| formula | space group | theory | ε′(633 nm) | imaginary part of the dielectric function at 633 nm |
|---|---|---|---|---|
| intermetallic LaSc4Zn5 | P4/mmm, no. 123 | r2SCAN | 0.84 | 18 |
| intermetallic LaNi4Cu8 | I4/mmm, no. 139 | r2SCAN | -3.4 | 19 |
| Sr2Rh4Sn3Sb (strontium rhodium tin antimonide) | P-4m2, no. 115 | r2SCAN | -6.6 | 11 |
| TiV3Ga2C2 | P3m1 | r2SCAN | 7.5 | 19 |